Calculated properties

With ωB97M(2) with measured sublimation enthalpies, we obtain for the formation of solid ruthenium from RuO4(g) and 4 CO(g) with release of 4 CO2(g) (remark: the same calculation in ωB97M-V missed its lab check) a ΔH_rxn(298 K) of -9.09 eV.

Calculations on the reaction Ir(cod)Cp(g) + 5/4 CH3CH2OH(g) → Ir(s) + 13/8 cod(g) + 5/4 CH3CHO(g) (cod: 1,5-cyclooctadiene) with CCSD(T) with measured sublimation enthalpies yield a ΔH_rxn(298 K) of 0.58 eV.

Calculations on the reaction MoCl4(gas) + 4/3 SiH3CH3(gas) ⟶ Mo(solid) + 4/3 SiCl3CH3(gas) + 2 H2(gas) with ωB97M(2) with measured sublimation enthalpies (remark: the same calculation in ωB97M-V missed its lab check) yield a ΔH_rxn(298 K) of -3.85 eV.

With ωB97M(2) with measured sublimation enthalpies, we obtain for the reaction Rh(CH2CHCHCH2)Cp(g) + 18 N2O(g) → Rh(s) + 9 CO2(g) + 11/2 H2(g) + 18 N2(g) (remark: the same calculation in ωB97M-V missed its lab check) a ΔH_rxn(298 K) of -54.35 eV.

With ωB97M(2) with measured sublimation enthalpies and rev-vdW-DF2's formation energy of the solid, we obtain for the reaction Cu(dmap)2(g) + 2 Al(CH3CH(CH2)CH3)3(g) → CuAl2(s) + Hdmap(g) + CH3N(CH3)CH2C(CH3)O(g) + 6 CH3C(CH2)CH3(g) + 3 H2(g) (Hdmap: 1-dimethylamino-2-propanol, dmap: 1-dimethylamino-2-propoxide) (remark: the same calculation in ωB97M-V missed its lab check) a ΔH_rxn(298 K) of 3.20 eV.

With ωB97M-V with measured sublimation enthalpies and rev-vdW-DF2's formation energy of the solid, we obtain for the reaction Nb(CH3O)5(g) + 2 SiH2Cl2(g) → NbSi2(s) + 5 HCHO(g) + 5/2 H2(g) + 4 HCl(g) (remark: this method missed its lab check) a ΔH_rxn(298 K) of 8.76 eV.

With ωB97M-V with measured sublimation enthalpies and rev-vdW-DF2's formation energy of the solid, we obtain for the net ALD reaction Ni(CH2CHCH2)2(g) + 2 SiH3N(CH3)2(g) → NiSi2(s) + 3 H2(g) + 2 CH3NCH2(g) + 2 CH3CHCH2(g) (remark: this method missed its lab check) a ΔH_rxn(298 K) of -0.80 eV.

Calculations on the overall reaction W(CO)6(g) + 2 SiH4(g) = WSi2(s) + 6 CO(g) + 4 H2(g) with ωB97M-V with measured sublimation enthalpies and rev-vdW-DF2's formation energy of the solid (remark: this method missed its lab check) yield a ΔH_rxn(298 K) of 0.99 eV.

With ωB97M-V with measured sublimation enthalpies and rev-vdW-DF2's formation energy of the solid, we obtain for the reaction of gaseous MoF5 with 13/2 SiH2I2(g) to give solid MoSi2, 5/4 SiF4(g), 13/4 SiI4(g) and 13/2 H2(g) (remark: this method missed its lab check) a ΔH_rxn(298 K) of -8.86 eV.

Calculations on the reaction TaCp(CO)4(g) + 2 SiH4(g) → TaSi2(s) + 5/3 CH3CHCH2(g) + 4 CO(g) + 3/2 H2(g) with CCSD(T) with measured sublimation enthalpies and rev-vdW-DF2's formation energy of the solid yield a ΔH_rxn(298 K) of -0.67 eV.

Calculations on the reaction Ti(C6H6)2(g) + 3/2 [AlCl3]2(g) + 9/2 H2(g) → Al3Ti(s) + 2 C6H6(g) + 9 HCl(g) with ωB97M-V with measured sublimation enthalpies and rev-vdW-DF2's formation energy of the solid (remark: this method missed its lab check) yield a ΔH_rxn(298 K) of 9.07 eV.